First-principles data

Within DFT-PBEsol, the point defect Pt_Ru (next to 4 Co, 4 Cu and 4 Ru) in orthorhombic Ru3Co2NiCu2 [No. 21] (1 in 12) (remark: doubtful) is found to have a density of states within about 0.4 eV of the Fermi level of 1.324 states/eV per atom, a spin polarisation near the Fermi level of -11.05 %, a net spin moment of the cell of 8.162 μB and a largest spin moment on one atom of 1.060 μB.
The point defect Si_Al (site 4 of 4) in rhombohedral Ag3Al4 [No. 160] (1 in 16) was studied in DFT-PBEsol (remark: doubtful), where its density of states within about 0.4 eV of the Fermi level equals 0.306 states/eV per atom.
Within DFT-r2SCAN, tetragonal MnPd6Ni [No. 123] (remark: doubtful: the run may have ended in a false, metastable or unconverged electronic or spin state) is found to have a density of states within about 0.4 eV of the Fermi level of 0.931 states/eV per atom and a spin polarisation near the Fermi level of -46.16 %.
Within r²SCAN+SOC, the point defect v_Sn^0 (site 2 of 3) in orthorhombic Sn3Si7 [No. 44] (30-atom cell) is found to have a density of states within about 0.4 eV of the Fermi level of 0.121 states/eV per atom.
The point defect v_Ag^0 in tetragonal Y4Ag [No. 87] (25-atom cell) was studied in DFT-PBEsol, where its density of states within about 0.4 eV of the Fermi level equals 1.352 states/eV per atom.
Within optPBE-vdW, the point defect Ti_Al^0 in rhombohedral Ti3Mo3Al2 [No. 155] (32-atom cell) is found to have a density of states within about 0.4 eV of the Fermi level of 1.105 states/eV per atom.
Within MS-PBEl, Na substituting for Ta in TaCr2 [Fd-3m] (1 in 8) is found to have a density of states within about 0.4 eV of the Fermi level of 0.731 states/eV per atom.
Within DFT (LDA), tetragonal Mg4FeRh5 [No. 123] is found to have a density of states within about 0.4 eV of the Fermi level of 0.751 states/eV per atom, a spin polarisation near the Fermi level of 3.91 % and a largest spin moment on one atom of 3.017 μB.
Within HSE12, the point defect Sn_Si^0 (next to 3 Si and 1 Sn) in monoclinic Si5C2Sn3 [No. 8] (30-atom cell) is found to have a density of states within about 0.4 eV of the Fermi level of 0.122 states/eV per atom.
The point defect v_Ni^0 in tetragonal Ni2AlO4 [No. 141] (28-atom cell) was studied in DFT-HSE06, where its density of states within about 0.4 eV of the Fermi level equals 0.034 states/eV per atom, its spin polarisation near the Fermi level equals 97.64 %, its net spin moment of the cell equals 8 μB and its largest spin moment on one atom equals 1.723 μB.
monoclinic V11Ru [No. 12] was studied in OFR2, where its density of states within about 0.4 eV of the Fermi level equals 1.327 states/eV per atom.
The point defect Fe_Ti in Heusler TiCu2Al (1 in 8) was studied in DFT-PBEsol, where its density of states within about 0.4 eV of the Fermi level equals 0.478 states/eV per atom, its spin polarisation near the Fermi level equals -5.83 %, its net spin moment of the cell equals 4.157 μB and its largest spin moment on one atom equals 2.801 μB.
Within DFT-PBEsol, cubic BaPt4In [No. 216] (remark: doubtful) is found to have a density of states within about 0.4 eV of the Fermi level of 0.364 states/eV per atom.
Within DFT-PBEsol, the point defect Ga_Al (site 2 of 2) in monoclinic Ti5Ru8Al3 [No. 10] (1 in 6) is found to have a density of states within about 0.4 eV of the Fermi level of 0.451 states/eV per atom.
Within DFT-PBEsol, tetragonal MgAu5As [No. 123] is found to have a density of states within about 0.4 eV of the Fermi level of 0.360 states/eV per atom.
Within HSE06+D3(BJ), the point defect Sb_Se in 2Ha-tantalum diselenide (6.25% Sb) (remark: doubtful: the cell isn't fully relaxed) is found to have a density of states within about 0.4 eV of the Fermi level of 0.473 states/eV per atom.